## amorphous indium gallium zinc oxide with an atomic ratio of In:Ga:Zn = 5:1:6, 13 O atoms (those within 4 Å of the defect) at an O vacancy holding one H (charge +1; as H on metal; the missing O was bonded to 3 In and 1 Zn; nearest metals Zn at 2.0 Å, In at 2.3 Å, In at 2.4 Å, In at 2.8 Å and In at 2.8 Å)
r²SCAN results
remark: not checked against measurements; a learned potential made the glass; without the cell's charged background, about 0.2 eV higher per unit of positive charge
average O 1s XPS binding-energy shift (initial-state approximation, referenced to the same atoms without the defect): 0.04 eV